Calculated properties

Crystal & Space group & Functional & Result \\
\hline
tetragonal Ir2CoV & P4/mmm, tetragonal & r²SCAN & iridium electric field gradient (Vzz) 11.8 ×10²¹ V/m²; Ir quadrupolar asymmetry parameter ηQ 0.18; abs(CQ) for Ir 233 MHz; highest-frequency Ir NQR line 117 MHz \\
rhombohedral Zn4Pt2Ni & R-3m, rhombohedral & r²SCAN & platinum electric field gradient (Vzz) 4.10 ×10²¹ V/m²; Pt quadrupolar asymmetry parameter ηQ 0.00 \\
orthorhombic Pt2PdCa3 & Cmmm, orthorhombic & r²SCAN & palladium electric field gradient (Vzz) -0.85 ×10²¹ V/m²; Pd quadrupolar asymmetry parameter ηQ 0.54; abs(CQ) for Pd 13.5 MHz; highest-frequency Pd NQR line 3.86 MHz; platinum electric field gradient (Vzz) 0.84 ×10²¹ V/m²; Pt quadrupolar asymmetry parameter ηQ 0.89 \\
orthorhombic Al4PtCa & Pmma, orthorhombic & r²SCAN & platinum electric field gradient (Vzz) -11.2 ×10²¹ V/m²; Pt quadrupolar asymmetry parameter ηQ 0.25 \\
MnAuSe2 & Ibam & r2SCAN+rVV10 & manganese electric field gradient (Vzz) 3.49 ×10²¹ V/m²; gold electric field gradient (Vzz) -40.0 ×10²¹ V/m²; Au quadrupolar asymmetry parameter ηQ 0.37 \\
monoclinic InPtMg3 & C2/m, monoclinic & r²SCAN & platinum electric field gradient (Vzz) 6.00 ×10²¹ V/m²; Pt quadrupolar asymmetry parameter ηQ 0.25 \\
orthorhombic AuRb2Br & Cmcm, orthorhombic & r2SCAN+rVV10 & gold electric field gradient (Vzz) 19.2 ×10²¹ V/m²; Au quadrupolar asymmetry parameter ηQ 0.29; abs(CQ) for Au 254 MHz; highest-frequency Au NQR line 129 MHz \\
orthorhombic IrMgY & Pnma, orthorhombic & r²SCAN & iridium electric field gradient (Vzz) -12.5 ×10²¹ V/m²; Ir quadrupolar asymmetry parameter ηQ 0.33; abs(CQ) for Ir 247 MHz; highest-frequency Ir NQR line 126 MHz \\
Zr2PtGa & P21/m & r²SCAN & platinum electric field gradient (Vzz) 18.7 ×10²¹ V/m²; Pt quadrupolar asymmetry parameter ηQ 0.26 \\
tetragonal PtNi4V3 & I4/mmm, tetragonal & r²SCAN & platinum electric field gradient (Vzz) -10.0 ×10²¹ V/m²; Pt quadrupolar asymmetry parameter ηQ 0.03 \\
orthorhombic IrY3O & Cmcm, orthorhombic & r²SCAN & iridium electric field gradient (Vzz) 18.6 ×10²¹ V/m²; Ir quadrupolar asymmetry parameter ηQ 0.24; abs(CQ) for Ir 368 MHz; highest-frequency Ir NQR line 186 MHz \\
orthorhombic In2SrBa8 & Imm2, orthorhombic & r²SCAN & strontium electric field gradient (Vzz) -1.85 ×10²¹ V/m²; Sr quadrupolar asymmetry parameter ηQ 0.74; abs(CQ) for Sr 13.6 MHz; highest-frequency Sr NQR line 2.17 MHz; indium electric field gradient (Vzz) 4.60 ×10²¹ V/m²; In quadrupolar asymmetry parameter ηQ 0.16 \\
Y7OsBr12 & R-3 & r2SCAN+rVV10 & osmium electric field gradient (Vzz) -13.2 ×10²¹ V/m²; Os quadrupolar asymmetry parameter ηQ 0.00; abs(CQ) for Os 274 MHz; highest-frequency Os NQR line 137 MHz \\
monoclinic IrBa2O4 & P2_1/c, monoclinic & r²SCAN & iridium electric field gradient (Vzz) 42.0 ×10²¹ V/m²; Ir quadrupolar asymmetry parameter ηQ 0.12; abs(CQ) for Ir 829 MHz; highest-frequency Ir NQR line 415 MHz \\
hexagonal Al3AuNi2Zr3 & P-62m, hexagonal & r²SCAN & gold electric field gradient (Vzz) -11.3 ×10²¹ V/m²; Au quadrupolar asymmetry parameter ηQ 0.00; abs(CQ) for Au 149 MHz; highest-frequency Au NQR line 74.6 MHz \\
orthorhombic Pt2Rh3W3 & Pmmm, orthorhombic & r²SCAN & platinum electric field gradient (Vzz) -1.89 ×10²¹ V/m²; Pt quadrupolar asymmetry parameter ηQ 0.08 \\